[r²SCAN] orthorhombic Ag2TiGeO5 in Cmc21, no. 36: energy separation ΔE to the next valence band = 0.00 eV